Within DFT-r2SCAN, the recoil ejection of Br from the surface of Si(100)(2×1) with H–Si–Si–H dimers after replacement of H by Br to a coverage of 1.7 × 10¹⁴ atoms/cm² (outermost Br atom with 1 Br-Si bond to the surface, recoil along the outward surface normal, 1.18 nm² cell, 0 K) (remark: Bader's method divides the host's own bonds unreliably) is found to have a mean Bader charge of the Si bonded to it (before the kick) of 0.47 e.